Simulation summary

[PBEsol+DMFT] orthorhombic PdCs2Sb2 (Cmcm, no. 63): largest long-lived d-shell local moment in the paramagnetic state = 0.000 μB, largest unscreened (instantaneous) d-shell local moment = 0.636 μB
[PBEsol+DMFT] cubic Zn2IrTi(110) (F-43m, no. 216), 6.5 Å film: largest long-lived d-shell local moment in the paramagnetic state = 0.383 μB, largest unscreened (instantaneous) d-shell local moment = 1.690 μB, m*/m_band = 1.216
[PBEsol+DMFT] tetragonal Rh5FeSc2B2 (P4/mbm, no. 127), Ta replacing Sc, 1 in 8: largest long-lived d-shell local moment in the paramagnetic state = 2.890 μB, largest unscreened (instantaneous) d-shell local moment = 3.027 μB
[PBEsol+DMFT] tetragonal Ni3Pt2Fe2(001) (I4/mmm, no. 139), 12.4 Å film: largest long-lived d-shell local moment in the paramagnetic state = 2.834 μB, largest unscreened (instantaneous) d-shell local moment = 2.962 μB
[PBEsol+DMFT] tetragonal MnTi4Se8 (I-4m2, no. 119): largest long-lived d-shell local moment in the paramagnetic state = 4.304 μB, largest unscreened (instantaneous) d-shell local moment = 4.368 μB
[PBEsol+DMFT] Cr3Si-type AuV3, Hf replacing vanadium, 1 in 24: largest long-lived d-shell local moment in the paramagnetic state = 0.571 μB, largest unscreened (instantaneous) d-shell local moment = 1.997 μB
[PBEsol+DMFT] SrRhCoAs2 (I-4m2), (100) surface, 3.9 Å film: largest long-lived d-shell local moment in the paramagnetic state = 0.701 μB, largest unscreened (instantaneous) d-shell local moment = 1.501 μB, m*/m_band = 1.654
[PBEsol+DMFT] Mg6TiO8 (Fm-3m), Sb substituting for Mg, 1 in 24 (remark: doubtful: the result may have an error that comes from the set-up or the analysis): largest long-lived d-shell local moment in the paramagnetic state = 0.000 μB, largest unscreened (instantaneous) d-shell local moment = 1.111 μB